With r2SCAN+U, we obtain for CrTaO4 in P2/c a formation energy of -2.88 eV atom⁻¹.

Calculations on Cl6NaV in C2/c with r2SCAN+rVV10 yield an atomic volume of 23.2 Å^3/atom.

Calculations on Mo2S3Se in P3m1 with a thermal average over PBEsol's bands (fitted to HSE06's) yield a HSE06 hole conductivity mass m*_cond of 0.699 m0.

Calculations on the (100) facet of Al3Ga3O8 in Cm with r2SCAN meta-GGA (remark: may be polar) yield a specific surface energy of 1.36 J m⁻².

With r2SCAN+rVV10, we obtain for As4Cd2SiSn in I-4 a κ_lat along the a axis at 300 K from the phonon Boltzmann equation in r2SCAN of 6.20 W/mK, a r2SCAN lattice thermal conductivity κL in the b direction at 300 K from the phonon Boltzmann equation of 6.20 W/mK, a lattice thermal conductivity along [001] at 300 K obtained by solving the BTE with r2SCAN force constants of 5.70 W/mK, a phonon mean free path at 50% cumulative lattice thermal conductivity at 300 K (BTE, r2SCAN) of 214.5 nm, an average LTC at 300 K excluding isotope scattering, from r2SCAN Boltzmann transport calculations of 6.11 W/mK and a relative weight of four-phonon processes in the scattering of heat-conducting phonons at 300 K (r2SCAN Boltzmann transport) of 14.6 %.

Calculations on Fe5Zr in F-43m with r2SCAN meta-GGA yield an atomic volume of 13.6 Å^3/atom.

Calculations on Ta2O3F3 in C2/c with r2SCAN meta-GGA yield a charge-current spin polarization Pj (majority spin positive) of 0.00 %, a smallest unscreened plasma frequency for any polarisation direction of 3.06 eV, an intraband plasma frequency maximised over crystal directions of 3.54 eV, a bulk resistivity times mean free path, ρ0λ of 20.6 10⁻¹⁶ Ω m², a resistivity × electron MFP, best axis of 18.5 10⁻¹⁶ Ω m² and a resistivity scaling figure of merit ρ0 × λ (worst axis) of 22.5 10⁻¹⁶ Ω m².

With r2SCAN meta-GGA, we obtain for BaAu2SiSe4 in I222 a ρ_calc of 6.52 g/cm³ and an atomization energy per atom of 3.83 eV atom⁻¹.

With r2SCAN meta-GGA, we obtain for the (101) facet of CaO6V2 in Pmn2_1 a specific surface energy of 0.40 J m⁻².

Calculations on Pd3SeTa4W in P4/nmm with Meep, on r2SCAN yield a WGP ER (λ = 248 nm) of 34.7 dB and a wire-grid transmission for the passed polarisation at 248 nm of 46 %.

With r2SCAN meta-GGA, we obtain for Cu3Ge18O32 in Cm a bulk resistivity times mean free path, ρ0λ of 87.9 10⁻¹⁶ Ω m², a resistivity × electron MFP, best axis of 56.1 10⁻¹⁶ Ω m² and a charge-current spin polarization Pj (majority spin positive) of 0.00 %.

With r2SCAN meta-GGA, we obtain for the (114) facet of AsNa4Sc in I4/mmm an electron work function of 2.86 eV.

Experimentally, O5V2 (Pmmn) has a thermal conductivity of 4.4 W/(m K) (298 K). With Boltzmann equation in PET-MAD, on a structure that the potential relaxed and DFT didn't, we obtain for O5V2 in C2/m (temperature: 300) an off-diagonal fraction κOD/κL at 300 K (phonon Boltzmann transport, MLFF) of 7.72 %, a proportion of heat-carrying phonon scattering due to 4-phonon interactions at 300 K (Peierls-Boltzmann equation, machine-learning force field) of 16.9 %, a phonon MFP at 50% of cumulative κL at 300 K from the Boltzmann transport equation with an MLIP of 11.1 nm, a MLIP lattice thermal conductivity in the a direction at 300 K from the phonon BTE of 4.56 W/mK, a κph,b (300 K, MLIP + BTE) of 7.03 W/mK and a lattice thermal conductivity along the c axis at 300 K (BTE, MLIP) of 2.02 W/mK.

With r2SCAN meta-GGA, we obtain for HfLu3Pt4Sn4 in I-42m a ρ_calc of 11.95 g/cm³, an energy above the lowest-energy combination of other phases of 13 meV/atom, an atomization energy per atom of 5.70 eV atom⁻¹ and a DOS at the Fermi level of 0.60 per eV per atom.

Calculations on sulvanite-type Cu3TaTe4 (temperature: 600, bands: hse06, carriers: holes, doping: 19) with strained cells' stresses (r2SCAN) yield a longitudinal elastic constant supplied to AMSET of 65 GPa.

With r2SCAN+rVV10, we obtain for GeKSb in R3m an elastic shear modulus of 21 GPa and an elastic modulus (E) of 51 GPa.

Experimentally, O3PbZr (Pbam) has a refractive index of 2.18 (at 589 nm, middle principal value). With r2SCAN+rVV10 with independent particles and G0W0's gap, at long wavelengths, we obtain for rhombohedral O3PbZr in R3c (gap: G0W0, wavelength: 589, thickness: 500) a static refractive index in the independent-particle approximation of 2.28 and a long-wavelength birefringence in the independent-particle approximation of 0.028.

Calculations on Ge3Si4Sn in I-42m with r2SCAN meta-GGA yield a ρ_calc of 4.11 g/cm³, an energy above the lowest-energy combination of other phases of 69 meV/atom and an atomization energy per atom of 4.13 eV atom⁻¹.

With r2SCAN, harmonic, we obtain for Ho2O6S in C2/c a r²SCAN maximum phonon frequency ω_max of 1244 cm-1, a lowest cell-doubling phonon frequency (r2SCAN, negative if imaginary) of 47 cm-1 and an upper-to-lower edge frequency ratio of the lowest phonon band gap (r2SCAN, 1 if no gap) of 1.18.

Calculations on LuBiO3 in R3c with Boltzmann equation in r2SCAN yield a relative coherence contribution to the lattice thermal conductivity at 300 K (BTE, r2SCAN) of 11.00 %, a κph anisotropy ratio (max/min, 300 K, r2SCAN-BTE) of 1.01, a r2SCAN BTE phonon thermal conductivity κph in the direction of poorest heat conduction at 300 K of 3.46 W/mK, an average phonon broadening relative to mode frequency at 300 K from the BTE with the r2SCAN functional of 4.10 % and a mean phonon thermal conductivity at 300 K calculated with the r2SCAN functional of 3.47 W/mK.

Calculations on the (101) surface of BeGeP2 in Pmma with r2SCAN meta-GGA yield an electron work function of 4.94 eV.

Calculations on Cu32GaGe3Li16Si12 in I4mm with r2SCAN meta-GGA yield an a* − b* of 32.

Calculations on CuNiO2 in I41/amd with HSEsol yield a formation energy of -1.03 eV atom⁻¹.

Calculations on the (114) facet of As4B2BeSi in I-4 with r2SCAN meta-GGA (remark: may be polar) yield a specific surface energy of 1.33 J m⁻².